Computed values

formula  space group  method  remark  magnetization M [μ_B/atom]
Ge11 Hf1 O48 Ti12  No. 65  r2SCAN meta-GGA  -  0.00
Cu2 F3 Pb2 S2  No. 129  r2SCAN meta-GGA  the magnetic order is undecided  0.07
Be8B2Cl5F17  Pm  r2SCAN meta-GGA  -  0.00
SnSe2  R-3m  r2SCAN+rVV10  -  0.00